DFT results

Within LDA, Nb3W6TaMo2 (Immm) (remark: doubtful: it includes the strain energy of another functional's geometry) is found to have a NbW2Mo–NbW2Ta mixing energy (Immm endmembers as reference) of -7.685 meV atom⁻¹.